Bi2SeTe [P3m1], Cl on the Se site (Cl_Se) (site 1 of 3), site fraction 1/9 / PET-OMat-S (machine-learned potential) (remark: doubtful: it includes the strain energy of another functional's geometry) / substitution energy -0.62 eV
SnGe4Te5 [Cm] / PBE (remark: doubtful: it includes the strain energy of another functional's geometry) / energy of formation -0.11 eV/atom
TaVC [P3m1], neutral V interstitial, 27-atom cell, from the pure elements / PBE / defect formation energy 4.14 eV
CuPt-ordered GaInSb2(11-20), 8.9 Å thick layer / PBEsol / ionization energy 4.60 eV
Al5As4Ga3Sb4 [P3m1] / WC / theoretical gap between filled and empty levels 0.000 eV
N2TiZr(110) [P4/mmm], 8.9 Å thick layer / PBEsol / surface energy 1.58 J/m2
Al3GaIn2N12Sc4Y2 [C2] / PBEsol (remark: doubtful: it includes the strain energy of another functional's geometry) / energy of mixing from YInSc2Al2N6 and YInSc2Ga2N6 in the C2 structure 0.771 meV/atom
zinc-blende ZnS(110), 15.1 Å thick layer / HSE06@PBE / theoretical band gap 3.55 eV; vs measured: bulk ZnS (β, F-43m): band gap = 3.6 eV (0 K)
Pt4GeSi [C2/m], (100) surface, 6.6 Å film / PBEsol / work function 5.06 eV
CGeSi2 [P-4m2] / PBEsol / volume 14.9 Å³/atom
CrNi3(11-20) [P-6m2], 7.4 Å thick layer / PBEsol (remark: doubtful) / density of states within about 0.2 eV of the Fermi level 1.582 states/eV per atom / spin polarisation near the Fermi level -27.07 % / largest spin moment on one atom 2.335 μB
Ta2O5 (tantalum pentoxide) [Cmmm], (010) surface, 19.5 Å thick layer / BLYP (remark: doubtful: it includes the strain energy of another functional's geometry) / surface energy 0.42 J/m2